Relaxed structures from a DFT study of B substituting for Si at the coincidence interface of Si-terminated NiSi2(111) with N-terminated TiN(111)

They can include metastable forms and reference structures, such as a clean host or a free molecule. Learned potentials proposed many of the starting structures, and made any amorphous part.

A periodic cell (BN48Ni36Si71Ti36), relaxed in r2SCAN with the first 45 atoms held:
192
Lattice="9.52 3.2978 0 -7.616 6.5957 0 -0.0159 -0.3525 24.9285" pbc="T T T"
Ti 0.306 1.656 19.233
Ti 2.287 3.661 19.218
Ti -0.454 4.377 19.205
Ti -3.348 4.911 19.335
Ti -6.318 5.461 19.349
Ti 3.211 0.944 19.36
Ti -2.504 2.222 19.355
Ti 8.033 2.756 19.421
Ti 5.094 3.204 19.421
Ti 4.212 5.913 19.357
Ti 1.45 6.527 19.365
Ti -1.447 7.036 19.392
N 1.895 2.041 20.399
N -0.888 2.814 20.391
N 1.159 4.834 20.39
N 4.813 1.485 20.456
N 6.697 3.858 20.46
N -1.688 5.34 20.525
N 0.177 7.631 20.457
N 0.099 0.089 20.561
N -3.789 3.319 20.61
N 3.753 4.257 20.557
N -4.71 5.871 20.609
N 3.059 7.093 20.62
Si -4.98 4.329 21.495
Si 1.004 1.163 21.707
Si -1.187 4.036 21.697
Si 2.369 4.491 21.696
Si 6.536 4.207 22.139
Si 0.58 7.601 22.135
Si -3.011 7.752 22.138
Ni -3.132 3.182 22.677
Ni -4.908 6.486 22.681
Ni 2.627 6.594 22.68
Ni 0.74 3.223 22.897
Ni 8.427 3.162 22.915
Ni 4.562 3.312 22.918
Ni -1.251 6.493 22.939
Si -1.142 2.089 23.432
Si 2.664 2.154 23.442
Si 0.696 5.419 23.445
Si 6.453 2.124 23.494
Si -3.08 5.336 23.52
Si 4.481 5.473 23.521
Si 2.723 8.744 23.526
Si -3.104 3.59 0.062
Si -4.943 6.875 0.064
Si 2.651 6.939 0.064
Si 0.741 3.604 0.184
Si 8.404 3.612 0.197
Si 4.517 3.656 0.202
Si -1.194 6.856 0.215
Ni -1.206 2.522 0.91
Ni 2.653 2.466 0.922
Ni 6.444 2.511 0.913
Ni 0.768 5.833 0.914
Ni -3.099 5.766 0.974
Ni 4.524 5.852 0.966
Ni 2.679 9.11 0.962
Si 0.723 1.425 1.678
Si -1.157 4.714 1.675
Si 2.638 4.698 1.669
Si 6.429 4.721 1.686
Si -3.073 7.986 1.703
Si 0.748 8.019 1.684
Si -4.988 4.718 1.755
Si -1.197 2.539 3.248
Si 0.727 5.832 3.246
Si 2.631 2.522 3.26
Si 6.428 2.534 3.265
Si -3.114 5.82 3.291
Si 4.533 5.86 3.279
Si 2.625 9.135 3.272
Ni 0.699 1.452 4.002
Ni -1.178 4.739 4
Ni 2.634 4.729 3.989
Ni 6.434 4.74 4.016
Ni -3.09 8.022 4.048
Ni 0.713 8.026 4.009
Ni -5.019 4.753 4.093
Si -3.085 3.641 4.795
Si 0.716 3.641 4.788
Si 8.329 3.644 4.799
Si 4.548 3.653 4.804
Si -1.185 6.912 4.821
Si 2.603 6.927 4.828
Si -5.043 6.97 4.853
Si 2.637 4.765 6.345
Si 4.491 1.471 6.393
Si -1.203 4.691 6.422
Si -5.067 4.801 6.415
Si 6.492 4.813 6.444
Si 0.682 8.015 6.36
Si 0.601 1.52 6.453
Ni -3.169 3.722 7.043
Ni 0.759 3.718 7.04
Ni 8.301 3.571 7.06
Ni 4.55 3.681 7.082
Ni -1.218 6.926 7.118
Ni 2.579 6.937 7.137
Ni -5.075 7.019 7.158
Si 6.388 2.546 7.9
Si 2.631 2.649 7.945
Si -3.157 5.908 7.871
Si 4.502 5.864 7.905
Si 0.672 5.851 7.957
Si 2.56 9.13 7.959
Ni -1.209 2.557 8.325
Si -3.134 3.783 9.327
Si 0.644 3.708 9.358
Si 8.206 3.678 9.381
Si 4.533 3.747 9.542
Si -1.312 6.984 9.523
Si 2.443 6.876 9.595
Si -5.213 7.158 9.558
Ni -3.264 6.023 10.111
Ni 0.38 1.64 10.168
Ni 6.391 2.542 10.152
Ni 2.634 2.786 10.226
Ni 0.461 5.79 10.221
Ni 4.532 5.97 10.161
Ni 2.385 9.07 10.228
Si -1.498 2.72 10.737
Si -5.115 4.905 10.711
Si 4.521 1.57 11.225
Si 0.425 7.853 11.242
Si -1.533 5.073 11.329
Si 6.473 4.336 11.451
Si 2.307 3.777 12.214
Si 0.462 1.511 12.285
Si 4.274 6.051 12.305
B -6.076 5.416 12.63
N 4.762 1.572 13.011
N -7.253 6.479 13.048
N 0.187 7.672 13.012
N 1.919 2.2 13.136
N 6.704 3.832 13.129
N 3.768 4.466 13.071
N -1.774 5.337 13.057
N 3.109 7.213 13.105
N -0.732 2.49 13.205
N 1.164 4.786 13.154
N -3.838 3.162 13.266
N -4.786 5.909 13.271
Ti -0.181 5.953 14.134
Ti -3.108 6.476 14.13
Ti 6.424 2.077 14.178
Ti -2.15 3.698 14.213
Ti 1.651 8.179 14.309
Ti -1.258 0.977 14.371
Ti 3.623 2.625 14.353
Ti 0.682 3.254 14.418
Ti 5.477 4.805 14.402
Ti 1.737 0.499 14.5
Ti -4.935 4.332 14.525
Ti 2.596 5.461 14.475
N -0.565 4.342 15.521
N -1.487 7.052 15.455
N 3.329 1.006 15.584
N 0.391 1.561 15.618
N -2.463 2.095 15.573
N 8.001 2.648 15.555
N 5.17 3.173 15.575
N 2.328 3.77 15.596
N -3.341 4.862 15.566
N -6.267 5.434 15.649
N 1.333 6.559 15.561
N 4.207 5.953 15.664
Ti -1.808 5.428 16.743
Ti 4.856 1.55 16.82
Ti 2.01 2.127 16.832
Ti -0.872 2.657 16.808
Ti 6.727 3.747 16.849
Ti 1.034 4.902 16.798
Ti 0.118 7.631 16.813
Ti 0.089 -0.089 16.854
Ti -3.726 3.193 16.853
Ti 3.905 4.326 16.862
Ti -4.62 5.968 16.853
Ti 2.944 7.102 16.876
N 0.715 3.233 17.988
N -2.134 3.805 18.032
N 1.664 0.465 18.056
N -1.242 1.034 18.073
N 6.438 2.116 18.132
N 3.61 2.616 18.076
N -4.98 4.326 18.101
N 5.473 4.847 18.114
N 2.642 5.42 18.058
N -0.2 6.019 18.052
N -3.043 6.519 18.091
N 1.657 8.192 18.111

A periodic cell (BN48Ni36Si71Ti36), relaxed in r2SCAN with the first 45 atoms held:
192
Lattice="9.52 3.2978 0 -7.616 6.5957 0 -0.0159 -0.3525 24.9285" pbc="T T T"
Ti 0.306 1.656 19.233
Ti 2.287 3.661 19.218
Ti -0.454 4.377 19.205
Ti -3.348 4.911 19.335
Ti -6.318 5.461 19.349
Ti 3.211 0.944 19.36
Ti -2.504 2.222 19.355
Ti 8.033 2.756 19.421
Ti 5.094 3.204 19.421
Ti 4.212 5.913 19.357
Ti 1.45 6.527 19.365
Ti -1.447 7.036 19.392
N 1.895 2.041 20.399
N -0.888 2.814 20.391
N 1.159 4.834 20.39
N 4.813 1.485 20.456
N 6.697 3.858 20.46
N -1.688 5.34 20.525
N 0.177 7.631 20.457
N 0.099 0.089 20.561
N -3.789 3.319 20.61
N 3.753 4.257 20.557
N -4.71 5.871 20.609
N 3.059 7.093 20.62
Si -4.98 4.329 21.495
Si 1.004 1.163 21.707
Si -1.187 4.036 21.697
Si 2.369 4.491 21.696
Si 6.536 4.207 22.139
Si 0.58 7.601 22.135
Si -3.011 7.752 22.138
Ni -3.132 3.182 22.677
Ni -4.908 6.486 22.681
Ni 2.627 6.594 22.68
Ni 0.74 3.223 22.897
Ni 8.427 3.162 22.915
Ni 4.562 3.312 22.918
Ni -1.251 6.493 22.939
Si -1.142 2.089 23.432
Si 2.664 2.154 23.442
Si 0.696 5.419 23.445
Si 6.453 2.124 23.494
Si -3.08 5.336 23.52
Si 4.481 5.473 23.521
Si 2.723 8.744 23.526
Si -3.084 3.562 0.061
Si -4.924 6.843 0.064
Si 2.667 6.91 0.065
Si 0.763 3.568 0.185
Si 4.539 3.62 0.202
Si 8.427 3.577 0.198
Si -1.172 6.82 0.215
Ni 2.678 2.425 0.922
Ni -1.185 2.486 0.912
Ni 6.47 2.472 0.913
Ni 0.79 5.793 0.919
Ni -3.076 5.728 0.975
Ni 4.546 5.815 0.964
Ni 2.703 9.073 0.966
Si 0.747 1.385 1.679
Si -1.135 4.672 1.682
Si 2.664 4.654 1.67
Si 6.453 4.679 1.685
Si -3.046 7.944 1.705
Si 0.775 7.978 1.689
Si -4.961 4.676 1.759
Si -1.158 2.472 3.25
Si 2.673 2.452 3.26
Si 6.475 2.464 3.265
Si -3.072 5.755 3.291
Si 0.768 5.763 3.251
Si 4.573 5.794 3.276
Si 2.668 9.071 3.278
Ni 0.741 1.385 4.007
Ni -1.14 4.668 4.01
Ni 2.68 4.652 3.986
Ni 6.474 4.666 4.014
Ni 0.763 7.955 4.021
Ni -4.972 4.684 4.097
Ni -3.041 7.952 4.05
Si -3.045 3.561 4.805
Si 0.76 3.57 4.793
Si 4.595 3.576 4.814
Si 8.374 3.573 4.806
Si -1.136 6.839 4.827
Si 2.657 6.842 4.826
Si -4.995 6.9 4.852
Si 2.695 4.658 6.34
Si -1.153 4.594 6.427
Si -5.009 4.707 6.416
Si 6.54 4.702 6.436
Si 0.753 7.918 6.373
Si -3.056 7.969 6.395
Si 0.656 1.425 6.465
Ni 0.811 3.621 7.045
Ni 8.359 3.477 7.069
Ni -3.128 3.605 7.057
Ni 4.603 3.571 7.099
Ni -1.148 6.831 7.125
Ni 2.655 6.815 7.132
Ni -5.011 6.932 7.154
Si -3.091 5.808 7.847
Si 6.464 2.447 7.911
Si 2.634 9.019 7.924
Si 2.679 2.547 7.956
Si 4.557 5.733 7.964
Si 0.737 5.75 7.963
Ni -1.131 2.455 8.349
Si -3.037 3.643 9.312
Si 8.335 3.532 9.426
Si 0.696 3.605 9.365
Si -1.193 6.865 9.542
Si 4.649 3.578 9.553
Si 2.592 6.727 9.555
Si -5.093 7.091 9.579
Ni -3.161 5.916 10.083
Ni 0.48 1.53 10.219
Ni 6.505 2.416 10.158
Ni 2.7 2.752 10.239
Ni 0.604 5.702 10.245
Ni 2.589 8.931 10.199
Ni 4.662 5.714 10.277
Si -4.903 4.619 10.588
Si -1.415 2.617 10.742
Si 4.588 1.499 11.218
Si -1.429 4.991 11.334
Si 0.555 7.802 11.255
Si 6.434 4.308 11.399
Si 2.381 3.764 12.242
Si 0.414 1.598 12.341
Si -6.229 5.507 12.339
B 4.507 6.749 12.33
N 4.785 1.531 13.007
N -1.758 5.337 13.04
N 0.23 7.669 13.022
N 6.688 3.851 13.102
N 1.183 4.781 13.131
N 3.168 7.147 13.075
N 0.228 0.01 13.175
N 1.893 2.198 13.166
N -0.769 2.559 13.247
N -3.871 3.251 13.201
N 3.772 4.257 13.204
N -4.805 6.002 13.277
Ti -0.154 5.961 14.13
Ti -3.082 6.477 14.123
Ti 6.427 2.072 14.167
Ti -2.171 3.714 14.204
Ti 5.387 4.814 14.275
Ti -1.298 0.993 14.359
Ti 3.622 2.618 14.362
Ti 0.692 3.283 14.444
Ti 2.637 5.477 14.373
Ti 1.631 8.192 14.387
Ti -4.952 4.368 14.532
Ti 1.727 0.535 14.55
N 5.169 3.192 15.55
N -0.572 4.359 15.527
N -1.48 7.063 15.455
N 3.324 1.001 15.609
N 0.369 1.583 15.636
N -2.495 2.115 15.552
N 7.988 2.665 15.564
N 2.322 3.775 15.61
N -3.351 4.881 15.567
N 4.205 5.962 15.629
N 1.348 6.547 15.552
N -6.277 5.449 15.669
Ti -1.815 5.438 16.739
Ti 4.846 1.556 16.829
Ti -0.874 2.677 16.814
Ti -3.732 3.204 16.835
Ti 6.72 3.761 16.834
Ti 3.903 4.337 16.836
Ti 1.041 4.919 16.798
Ti 0.111 7.638 16.816
Ti 0.079 -0.076 16.87
Ti 2.001 2.127 16.858
Ti -4.629 5.969 16.865
Ti 2.94 7.098 16.871
N 0.713 3.243 17.99
N -2.142 3.81 18.031
N 1.659 0.468 18.067
N -1.251 1.042 18.072
N 6.435 2.124 18.128
N 3.613 2.625 18.076
N -4.985 4.323 18.104
N 5.469 4.854 18.105
N 2.645 5.424 18.057
N -0.202 6.021 18.051
N -3.046 6.521 18.094
N 1.654 8.192 18.111

A periodic cell (BN48Ni36Si71Ti36), relaxed in r2SCAN with the first 45 atoms held:
192
Lattice="9.52 3.2978 0 -7.616 6.5957 0 -0.0159 -0.3525 24.9285" pbc="T T T"
Ti 0.306 1.656 19.233
Ti 2.287 3.661 19.218
Ti -0.454 4.377 19.205
Ti -3.348 4.911 19.335
Ti -6.318 5.461 19.349
Ti 3.211 0.944 19.36
Ti -2.504 2.222 19.355
Ti 8.033 2.756 19.421
Ti 5.094 3.204 19.421
Ti 4.212 5.913 19.357
Ti 1.45 6.527 19.365
Ti -1.447 7.036 19.392
N 1.895 2.041 20.399
N -0.888 2.814 20.391
N 1.159 4.834 20.39
N 4.813 1.485 20.456
N 6.697 3.858 20.46
N -1.688 5.34 20.525
N 0.177 7.631 20.457
N 0.099 0.089 20.561
N -3.789 3.319 20.61
N 3.753 4.257 20.557
N -4.71 5.871 20.609
N 3.059 7.093 20.62
Si -4.98 4.329 21.495
Si 1.004 1.163 21.707
Si -1.187 4.036 21.697
Si 2.369 4.491 21.696
Si 6.536 4.207 22.139
Si 0.58 7.601 22.135
Si -3.011 7.752 22.138
Ni -3.132 3.182 22.677
Ni -4.908 6.486 22.681
Ni 2.627 6.594 22.68
Ni 0.74 3.223 22.897
Ni 8.427 3.162 22.915
Ni 4.562 3.312 22.918
Ni -1.251 6.493 22.939
Si -1.142 2.089 23.432
Si 2.664 2.154 23.442
Si 0.696 5.419 23.445
Si 6.453 2.124 23.494
Si -3.08 5.336 23.52
Si 4.481 5.473 23.521
Si 2.723 8.744 23.526
Si -3.093 3.552 0.056
Si -4.93 6.832 0.059
Si 2.66 6.899 0.057
Si 0.75 3.555 0.18
Si 4.528 3.606 0.194
Si 8.417 3.567 0.193
Si -1.178 6.808 0.209
Ni 2.665 2.412 0.903
Ni -1.198 2.472 0.907
Ni 6.457 2.462 0.898
Ni 0.784 5.781 0.903
Ni -3.079 5.715 0.964
Ni 4.535 5.797 0.95
Ni 2.694 9.059 0.951
Si 0.738 1.37 1.662
Si 2.652 4.637 1.657
Si -4.969 4.659 1.728
Si -1.14 4.659 1.667
Si 6.439 4.665 1.673
Si -3.059 7.931 1.682
Si 0.761 7.965 1.663
Si 2.651 2.434 3.237
Si 6.446 2.446 3.242
Si -1.182 2.452 3.24
Si 0.752 5.748 3.229
Si -3.083 5.733 3.27
Si 4.548 5.768 3.255
Si 2.65 9.047 3.253
Ni 0.723 1.36 3.98
Ni 2.654 4.629 3.972
Ni 6.44 4.644 4
Ni -1.146 4.651 3.993
Ni -3.07 7.932 4.018
Ni 0.735 7.942 3.983
Ni -4.986 4.653 4.05
Si -3.055 3.545 4.768
Si 0.739 3.539 4.786
Si 4.563 3.546 4.795
Si 8.349 3.552 4.766
Si -1.16 6.822 4.793
Si 2.63 6.829 4.771
Si -5.013 6.862 4.804
Si 2.658 4.642 6.321
Si 0.718 7.897 6.333
Si 0.642 1.377 6.405
Si -1.147 4.571 6.413
Si -5.021 4.66 6.362
Si 6.503 4.67 6.406
Si -3.08 7.927 6.356
Ni 8.332 3.465 7.016
Ni -3.116 3.576 7.01
Ni 0.804 3.568 7.046
Ni 2.62 6.817 7.046
Ni 4.566 3.527 7.086
Ni -1.182 6.809 7.081
Ni -5.026 6.867 7.091
Si 4.519 5.728 7.797
Si -3.094 5.764 7.836
Si 6.439 2.418 7.876
Si 2.669 2.45 7.879
Si 0.73 5.76 7.915
Si 2.611 8.981 7.876
Ni -1.168 2.406 8.333
Si 8.306 3.445 9.332
Si -3.169 3.531 9.262
Si 0.778 3.58 9.343
Si 4.463 3.617 9.517
Si -1.17 6.835 9.516
Si -5.192 6.891 9.465
Ni 4.124 5.814 10.023
Ni 6.382 2.444 10.141
Ni -3.145 5.845 10.078
Ni 0.375 1.504 10.185
Ni 2.674 2.433 10.176
Ni 0.758 5.721 10.206
Ni 2.47 8.764 10.169
B 2.505 4.476 10.375
Si -4.949 4.647 10.47
Si -1.483 2.649 10.701
Si -3.026 7.993 11.205
Si 0.492 7.826 11.267
Si -1.444 4.994 11.356
Si 6.716 4.108 11.496
Si 0.422 1.635 12.312
Si 2.268 3.935 12.277
Si -6.251 5.456 12.316
Si 4.237 6.048 12.257
N 4.768 1.552 12.988
N 0.177 7.674 13.031
N 0.244 0.025 13.13
N 1.912 2.312 13.069
N 3.778 4.473 13.09
N -1.761 5.34 13.051
N 3.054 7.15 13.127
N -3.86 3.165 13.211
N 6.74 3.808 13.182
N 1.132 4.841 13.248
N -4.814 5.963 13.231
N -0.757 2.564 13.25
Ti -3.111 6.491 14.141
Ti 6.415 2.072 14.218
Ti -2.166 3.718 14.211
Ti -0.2 5.988 14.164
Ti 3.643 2.636 14.312
Ti -1.234 0.998 14.396
Ti 5.479 4.823 14.392
Ti 1.612 8.19 14.387
Ti 1.729 0.517 14.517
Ti 0.679 3.284 14.48
Ti -4.937 4.351 14.488
Ti 2.598 5.5 14.503
N -0.573 4.359 15.546
N -1.491 7.063 15.479
N 3.327 1.024 15.571
N 0.391 1.581 15.63
N -2.475 2.118 15.581
N 7.988 2.669 15.589
N 5.162 3.189 15.572
N 2.334 3.782 15.609
N -3.354 4.877 15.553
N -6.269 5.453 15.646
N 1.325 6.571 15.595
N 4.211 5.976 15.655
Ti -1.821 5.435 16.747
Ti 4.848 1.562 16.814
Ti 2.014 2.134 16.834
Ti -0.884 2.665 16.818
Ti -3.738 3.216 16.846
Ti 1.037 4.923 16.82
Ti -4.623 5.975 16.84
Ti 0.115 7.642 16.842
Ti 0.088 -0.063 16.869
Ti 6.721 3.759 16.85
Ti 3.902 4.332 16.857
Ti 2.951 7.123 16.884
N 0.715 3.238 17.991
N -2.139 3.811 18.038
N 1.667 0.471 18.06
N -1.248 1.04 18.082
N 6.43 2.124 18.137
N 3.612 2.624 18.078
N -4.978 4.338 18.106
N 5.471 4.857 18.112
N 2.646 5.431 18.062
N -0.207 6.025 18.063
N -3.05 6.524 18.091
N 1.656 8.2 18.117

A periodic cell (N48Ni36Si72Ti36), relaxed in r2SCAN with the first 45 atoms held:
192
Lattice="9.52 3.2978 0 -7.616 6.5957 0 -0.0159 -0.3525 24.9285" pbc="T T T"
Ti 0.306 1.656 19.233
Ti 2.287 3.661 19.218
Ti -0.454 4.377 19.205
Ti -3.348 4.911 19.335
Ti -6.318 5.461 19.349
Ti 3.211 0.944 19.36
Ti -2.504 2.222 19.355
Ti 8.033 2.756 19.421
Ti 5.094 3.204 19.421
Ti 4.212 5.913 19.357
Ti 1.45 6.527 19.365
Ti -1.447 7.036 19.392
N 1.895 2.041 20.399
N -0.888 2.814 20.391
N 1.159 4.834 20.39
N 4.813 1.485 20.456
N 6.697 3.858 20.46
N -1.688 5.34 20.525
N 0.177 7.631 20.457
N 0.099 0.089 20.561
N -3.789 3.319 20.61
N 3.753 4.257 20.557
N -4.71 5.871 20.609
N 3.059 7.093 20.62
Si -4.98 4.329 21.495
Si 1.004 1.163 21.707
Si -1.187 4.036 21.697
Si 2.369 4.491 21.696
Si 6.536 4.207 22.139
Si 0.58 7.601 22.135
Si -3.011 7.752 22.138
Ni -3.132 3.182 22.677
Ni -4.908 6.486 22.681
Ni 2.627 6.594 22.68
Ni 0.74 3.223 22.897
Ni 8.427 3.162 22.915
Ni 4.562 3.312 22.918
Ni -1.251 6.493 22.939
Si -1.142 2.089 23.432
Si 2.664 2.154 23.442
Si 0.696 5.419 23.445
Si 6.453 2.124 23.494
Si -3.08 5.336 23.52
Si 4.481 5.473 23.521
Si 2.723 8.744 23.526
Si -3.084 3.57 0.057
Si -4.924 6.849 0.057
Si 2.671 6.918 0.06
Si 0.762 3.579 0.18
Si 4.538 3.63 0.196
Si 8.427 3.587 0.193
Si -1.168 6.833 0.209
Ni 2.674 2.432 0.9
Ni -1.183 2.496 0.903
Ni 6.467 2.487 0.9
Ni 0.795 5.808 0.905
Ni -3.07 5.741 0.958
Ni 4.549 5.825 0.961
Ni 2.705 9.08 0.959
Si 2.663 4.659 1.649
Si 0.748 1.394 1.667
Si -4.954 4.69 1.737
Si -1.131 4.685 1.66
Si 6.456 4.691 1.677
Si -3.049 7.958 1.683
Si 0.771 7.993 1.668
Si -1.159 2.495 3.238
Si 2.663 2.47 3.234
Si 6.466 2.493 3.248
Si 0.772 5.79 3.231
Si -3.067 5.78 3.267
Si 4.572 5.816 3.268
Si 2.667 9.089 3.265
Ni 0.737 1.403 3.986
Ni -1.132 4.698 3.973
Ni 2.675 4.663 3.953
Ni 6.474 4.691 4.004
Ni -3.054 7.979 4.013
Ni 0.747 7.987 3.988
Ni -4.96 4.712 4.068
Si -3.031 3.592 4.776
Si 0.755 3.588 4.77
Si 4.59 3.6 4.786
Si 8.373 3.595 4.792
Si -4.998 6.922 4.83
Si -1.144 6.869 4.788
Si 2.653 6.868 4.753
Si 2.693 4.694 6.313
Si 0.761 7.947 6.346
Si -3.065 8 6.35
Si 0.657 1.441 6.434
Si -1.127 4.649 6.384
Si -5 4.738 6.394
Si 6.553 4.747 6.428
Ni 0.809 3.649 7.016
Ni -3.083 3.654 7.018
Ni 2.659 6.851 6.998
Ni 8.37 3.506 7.051
Ni 4.615 3.6 7.065
Ni -1.168 6.87 7.069
Ni -5.009 6.965 7.129
Si -3.093 5.844 7.823
Si 6.482 2.462 7.872
Si 2.678 2.572 7.877
Si 0.769 5.835 7.93
Si 4.554 5.805 7.872
Si 2.654 8.983 7.948
Ni -1.161 2.457 8.326
Si 0.649 3.636 9.307
Si -3.008 3.699 9.287
Si 4.636 3.604 9.441
Si 8.307 3.582 9.388
Si -1.279 6.92 9.473
Si -5.16 7.125 9.552
Ni 6.467 2.463 10.136
Ni -3.248 5.932 10.064
Ni 0.457 1.597 10.203
Ni 2.695 2.775 10.171
Ni 0.455 5.73 10.201
Ni 4.736 5.76 10.171
Ni 2.489 9.011 10.241
Si -5.098 4.662 10.275
Si 2.588 5.097 10.251
Si -1.43 2.648 10.751
Si 4.577 1.491 11.189
Si 0.548 7.8 11.239
Si -1.526 5.032 11.323
Si 6.487 4.3 11.419
Si 0.412 1.6 12.324
Si 2.289 3.821 12.292
Si -6.23 5.451 12.317
Si 4.291 6.006 12.294
N 4.759 1.561 12.983
N -1.782 5.336 13.048
N 0.196 7.66 13.01
N 1.901 2.242 13.131
N 6.69 3.843 13.126
N 3.777 4.443 13.12
N 3.086 7.13 13.096
N 0.235 0.001 13.152
N 1.144 4.791 13.228
N -4.808 5.953 13.234
N -0.765 2.552 13.25
N -3.849 3.17 13.266
Ti -0.196 5.973 14.134
Ti -3.098 6.495 14.136
Ti 6.418 2.081 14.166
Ti -2.167 3.712 14.215
Ti 3.642 2.626 14.341
Ti -1.274 0.976 14.364
Ti 5.476 4.809 14.418
Ti 1.613 8.183 14.377
Ti 1.729 0.513 14.52
Ti 0.67 3.263 14.482
Ti -4.942 4.35 14.502
Ti 2.591 5.476 14.494
N -0.576 4.355 15.542
N -1.489 7.059 15.457
N 3.326 1.013 15.581
N 0.382 1.569 15.633
N -2.475 2.11 15.585
N 7.984 2.66 15.573
N 5.166 3.176 15.578
N 2.33 3.773 15.616
N -3.357 4.874 15.559
N -6.276 5.442 15.649
N 1.323 6.561 15.583
N 4.202 5.97 15.662
Ti -1.821 5.429 16.745
Ti 4.848 1.556 16.817
Ti 2.015 2.128 16.841
Ti -0.887 2.658 16.82
Ti 1.032 4.917 16.817
Ti -4.629 5.97 16.846
Ti 0.105 7.635 16.822
Ti 0.086 -0.071 16.864
Ti -3.741 3.209 16.852
Ti 6.723 3.751 16.853
Ti 3.898 4.332 16.865
Ti 2.946 7.114 16.885
N 0.713 3.235 17.991
N -2.14 3.81 18.037
N 1.663 0.468 18.061
N -1.248 1.036 18.081
N 6.431 2.12 18.136
N 3.612 2.62 18.08
N -4.983 4.334 18.106
N 5.471 4.852 18.114
N 2.643 5.427 18.063
N -0.209 6.023 18.059
N -3.05 6.521 18.09
N 1.652 8.196 18.113
